HISS gives N substituting for O near the a-SiO2/a-InGaZnO4 interface (6.5 Å into the amorphous InGaZnO4 from interface 1) (remark: one site in one model; a metastable level in HSE06; the glass itself may hold the carrier; includes a wider rearrangement of the stack; its depth differs with its charge; the same calculation in HSE06 missed its lab check) a (+2/+1) charge transition level above the a-InGaZnO4 VBM of 3.09 eV.